{"formula": "Au1 Ge1 La1 Sr1", "sg": "F-43m, cubic", "xc": "DFT (PBEsol)", "D(E) averaged from about 0.2 eV below to about 0.2 eV above E_F [states/eV per atom]": 0.171, "average Fermi velocity [10⁵ m/s]": 3.742, "modulus of rigidity (Hill average) [GPa]": 28.56, "Young's modulus (Voigt–Reuss–Hill average) [GPa]": 73.77, "elastic modulus C11 [GPa]": 99.24, "elastic modulus C12 [GPa]": 38.78}